Calculated properties

AuCs₂O₂ (I4/mmm); r2SCAN+rVV10; per-atom electron population of the occupied Cs(5p) states 5.9; VBM-referenced center of mass of the occupied Cs 5p partial DOS -8.34 eV; per-atom electron population of the occupied Au(5d) states 9.3; VBM-referenced center of mass of the occupied Au 5d partial DOS -4.06 eV; per-atom electron population of the occupied O(2p) states 5.3; VBM-referenced center of mass of the occupied O 2p partial DOS -2.62 eV
MoCr3N (Pm-3m); r2SCAN meta-GGA; formation energy from the elements 0.0 eV per atom
AuPtZn₆ (R3̄m); r2SCAN meta-GGA; absorptive part of the interband relative permittivity at 3 eV 13; absorptive part of the interband relative permittivity at 5 eV 5.1
dicobalt boride (I4/mcm); r2SCAN meta-GGA; abs(C_Q) for B 0.695 MHz; highest nuclear quadrupole resonance frequency of boron 0.347 MHz
TlBaVO4 (Pnma); r2SCAN meta-GGA; thallium electric field gradient (V_zz) -3.62 ×10²¹ V/m²; η of the EFG at Tl 0.29; barium electric field gradient (V_zz) -14.1 ×10²¹ V/m²; η of the EFG at Ba 0.60; abs(C_Q) for Ba 80.5 MHz; highest nuclear quadrupole resonance frequency of barium 42.6 MHz
KAg2GaF6 (P21/c); r2SCAN meta-GGA; density-of-states mass of conduction electrons 0.52 m_0; effective density of states in the conduction band at 300 K 9.3e+18 per cm³; energy distance from the lowest conduction band to the next 2.13 eV; hole effective mass m_p* 9.7 m_0; hole DOS mass m_dh 10 m_0; effective DOS N_v (T = 300 K) 7.9e+20 per cm³
Al₅Ir₆Mg (Immm); r2SCAN meta-GGA; ε′(633 nm) 1.5; ε″(633 nm) 15
Co₅Na₃O₁₀ (Cm); r2SCAN+U; average atomic basin volume of sodium from Bader analysis 8.4 Å3; average atomic basin volume of cobalt from Bader analysis 7.0 Å3; average atomic basin volume of oxygen from Bader analysis 12.6 Å3
O₁₂P₃Th₂Tl (C2/c); r2SCAN meta-GGA; calculated E_g 5.0 eV
CaO₆P₂Rb₂ (R3̄m); r2SCAN meta-GGA; average atomic basin volume of rubidium from Bader analysis 24.0 Å3; average atomic basin volume of calcium from Bader analysis 11.9 Å3; average atomic basin volume of phosphorus from Bader analysis 5.3 Å3; average atomic basin volume of oxygen from Bader analysis 16.8 Å3
Mo₆NbV₂W₃ (Cmmm); r2SCAN meta-GGA; atomic volume 15 Å³/atom
AgBiF₆Ni (P3̄1c); r2SCAN+U; ⟨q_Bader⟩(Ag) 0.82 e; ⟨q_Bader⟩(Bi) 2.25 e; ⟨q_Bader⟩(Ni) 1.48 e; ⟨q_Bader⟩(F) -0.76 e
Mg2Pd5Pt4 (P-1); r2SCAN meta-GGA; ⟨q_Bader⟩(Mg) 1.63 e; ⟨q_Bader⟩(Pd) -0.24 e; ⟨q_Bader⟩(Pt) -0.51 e
ScHfRh (P4/nmm); r2SCAN meta-GGA; g(E_F) 0.60 per eV per atom
Mn2FeCo2IrAl2 (P-4m2); r2SCAN meta-GGA; magnetic moment per atom 0.9 μ_B/atom
O₂₂P₆V₅ (P2₁/c); r2SCAN+U; atomic volume 13 Å³/atom